First-principles data

VASP (PBEsol, Makov-Payne) run on Se in Al36Ga12N48 finished: (+/−) transition level depth = -0.519 eV, correlation energy U of the defect center = 1.14 eV
Our DFT code (r2SCAN, Freysoldt) run on Al17Ga29B2N48:C at a strain of −2% finished: (+/−) transition level depth = 0.107 eV, correlation energy U of the defect center = 0.0466 eV
HSE (32% exact exchange) with Kumagai-Oba charge correction run on Al30Ga18N48:Sn at a strain of +1% finished: (+/−) transition level depth = 0.406 eV, correlation energy U of the defect center = -0.364 eV
HSE (32% exact exchange) with Kumagai-Oba charge correction run on Se in Al32Ga14B2N48 at −2% strain finished: (+/−) transition level depth = 0.436 eV, correlation energy U of the defect center = 0.268 eV, photoionization energy = 1.41 eV
VASP (PBEsol, Makov-Payne) run on impurity atom of oxygen in the Al26Ga22N48 lattice finished: (+/−) transition level depth = -0.273 eV, correlation energy U of the defect center = 0.633 eV
Our DFT code (r2SCAN, Freysoldt) run on impurity atom of tin in the Al36Ga10In2N48 lattice finished: (+/−) transition level depth = 0.130 eV, correlation energy U of the defect center = -0.167 eV, photoionization energy = 1.31 eV
Our DFT code (r2SCAN, Freysoldt) run on impurity atom of germanium in the Al35Ga10In3N48 lattice finished: (+/−) transition level depth = -0.188 eV, correlation energy U of the defect center = 0.465 eV, photoionization energy = 1.63 eV
VASP (PBEsol, Makov-Payne) run on Ge in Al26Ga20B2N48 at +1% strain finished: (+/−) transition level depth = -0.713 eV, correlation energy U of the defect center = 1.52 eV
HSE (32% exact exchange) with Kumagai-Oba charge correction run on C in Al35Ga9B4N48 finished: (+/−) transition level depth = 1.38 eV, correlation energy U of the defect center = 1.01 eV
HSE (32% exact exchange) with Kumagai-Oba charge correction run on Al20Ga26B2N48:C at a strain of −1.5% finished: (+/−) transition level depth = 0.512 eV, correlation energy U of the defect center = -0.0138 eV
Our DFT code (r2SCAN, Freysoldt) run on impurity atom of tin in the Al48N48 lattice finished: (+/−) transition level depth = 0.961 eV, correlation energy U of the defect center = -0.301 eV, photoionization energy = 2.21 eV
HSE (32% exact exchange) with Kumagai-Oba charge correction run on Al39Ga9N48:Sn at a strain of +1% finished: (+/−) transition level depth = 0.726 eV, correlation energy U of the defect center = -0.220 eV, photoionization energy = 2.15 eV
VASP (PBEsol, Makov-Payne) run on impurity atom of selenium in the Al31Ga17N48 lattice finished: (+/−) transition level depth = -0.465 eV, correlation energy U of the defect center = 1.02 eV, photoionization energy = 0.216 eV
VASP (PBEsol, Makov-Payne) run on Al42Ga6N48:Sn at a strain of −1% finished: (+/−) transition level depth = 0.526 eV, correlation energy U of the defect center = -0.238 eV, photoionization energy = 1.74 eV
HSE (32% exact exchange) with Kumagai-Oba charge correction run on impurity atom of germanium in the Al40Ga6In2N48 lattice finished: (+/−) transition level depth = 0.507 eV, correlation energy U of the defect center = -0.810 eV, photoionization energy = 2.28 eV
VASP (PBEsol, Makov-Payne) run on impurity atom of selenium in the Al22Ga21In5N48 lattice finished: (+/−) transition level depth = -0.626 eV, photoionization energy = 0.0701 eV
VASP (PBEsol, Makov-Payne) run on Sn in Al11Ga36In1N48 finished: (+/−) transition level depth = -0.745 eV, correlation energy U of the defect center = 1.56 eV
HSE (32% exact exchange) with Kumagai-Oba charge correction run on Al28Ga20N48:Sn at a strain of +2% finished: (+/−) transition level depth = 0.214 eV, correlation energy U of the defect center = -0.195 eV, photoionization energy = 1.66 eV
Our DFT code (r2SCAN, Freysoldt) run on impurity atom of tin in the Al38Ga10N48 lattice finished: (+/−) transition level depth = 0.394 eV, correlation energy U of the defect center = -0.0908 eV, photoionization energy = 1.60 eV
VASP (PBEsol, Makov-Payne) run on Ge in Al12Ga36N48 at +1% strain finished: (+/−) transition level depth = -0.980 eV, photoionization energy = 0.452 eV
VASP (PBEsol, Makov-Payne) run on Al32Ga16N48:C at a strain of −2% finished: (+/−) transition level depth = 0.291 eV, photoionization energy = 1.83 eV
VASP (PBEsol, Makov-Payne) run on Al22Ga26N48:C at a strain of +1% finished: (+/−) transition level depth = -0.206 eV, correlation energy U of the defect center = 0.495 eV, photoionization energy = 0.880 eV